Calculated properties

LiAuC2 (P-6m2), (11-20) surface, 9.4 Å film; HISS+SOC; IP 6.87 eV